DFT results

cubic Ir (iridium) (space group Fm3̄m, #225), (111) cleavage with Mn replacing Ir atoms at the fracture plane, Γ_Mn = 3.91 nm⁻² (1 per 4 primitive 2D cells), cell charge q = 0, cleaved between atomic planes spaced by 2.22 Å; PBEsol on rescaled r²SCAN geometries (remark: not checked against measurements); change in rigid work of separation per Mn atom relative to the pure crystal: 0.17 eV; critical stress σ_c for rigid cleavage, estimated at the r²SCAN peak-stress opening: 43.7 GPa; relative change in peak traction compared with the pure crystal, estimated at the r2SCAN peak opening: -2.4 %